First-principles data

Q: What does r²SCAN give for the (1 0 0) Ti4CoCu3 surface [I4mm] (t_film = 10.7 Å)?
A: The average nearest-neighbour interatomic distance is 2.458 Å, the film thickness measured between the outermost atomic centers is 8.626 Å and the shortest interatomic contact is 2.225 Å.

Q: What does r²SCAN give for the (0 0 1) PtBiSe surface [P2_13] (t_film = 9.7 Å)?
A: The average nearest-neighbour interatomic distance is 2.615 Å, the film thickness measured between the outermost atomic centers is 8.214 Å and the shortest interatomic contact is 2.521 Å.

Task: estimate the GGA-PBEsol result for a (11-20) surface slab of KTl (thickness of about 11 Å, with substitution of the outermost Tl by In).
Answer: average nearest-neighbour interatomic distance 3.316 Å, distance between the outermost atomic planes 9.055 Å and substituent–host nearest-neighbor distance in the film 2.919 Å

Task: estimate the r²SCAN result for the (0 0 1) AuO surface [C2/c] (t_film = 5.1 Å).
Answer: average nearest-neighbour interatomic distance 1.960 Å, film thickness measured between the outermost atomic centers 3.972 Å and shortest interatomic contact 1.937 Å

Task: estimate the r²SCAN result for the (1 1 1) Rb2WBr6 surface [Fm-3m] (t_film = 6.0 Å).
Answer: average nearest-neighbour interatomic distance 2.757 Å, film thickness measured between the outermost atomic centers 2.937 Å and shortest interatomic contact 2.535 Å

Q: What does HSE give for the (1 1 0) HgZn2S3 surface [P2_1] (t_film = 7.6 Å)?
A: The average nearest-neighbour interatomic distance is 2.310 Å, the film thickness measured between the outermost atomic centers is 7.022 Å and the shortest interatomic contact is 2.237 Å.

Task: estimate the r²SCAN result for the (1 0 0) YCoGe2 surface [Cmcm] (t_film = 10.2 Å).
Answer: average nearest-neighbour interatomic distance 2.459 Å, film thickness measured between the outermost atomic centers 8.681 Å and shortest interatomic contact 2.237 Å

Q: What does GGA-PBEsol give for a (110) surface slab of ordered Ta0.5Nb0.5W0.5Mo0.5 (thickness of about 9 Å, with substitution of the outermost Mo by Ru)?
A: The average nearest-neighbour interatomic distance is 2.666 Å, the distance between the outermost atomic planes is 6.660 Å and the substituent–host nearest-neighbor distance in the film is 2.606 Å.

Task: estimate the r²SCAN result for the (10-10) Y3IrNi2Al3 surface [P-62m] (t_film = 18.1 Å).
Answer: average nearest-neighbour interatomic distance 2.670 Å, film thickness measured between the outermost atomic centers 16.98 Å and shortest interatomic contact 2.527 Å

Task: estimate the r²SCAN result for the (010) surface of Sr2CoReO6 [P21/c] (8.3 Å film) (remark: not the ground state; doubtful).
Answer: average nearest-neighbour interatomic distance 1.970 Å, film thickness measured between the outermost atomic centers 8.086 Å and shortest interatomic contact 1.740 Å

Task: estimate the r²SCAN result for the (1 0 0) Mg2Rh2Si surface [P4/mbm] (t_film = 9.1 Å).
Answer: average nearest-neighbour interatomic distance 2.433 Å, film thickness measured between the outermost atomic centers 7.904 Å and shortest interatomic contact 2.202 Å

Task: estimate the r²SCAN result for the (101) surface of TiTa4W5 [P4/mmm] (9.4 Å film).
Answer: average nearest-neighbour interatomic distance 2.671 Å, film thickness measured between the outermost atomic centers 8.564 Å and shortest interatomic contact 2.515 Å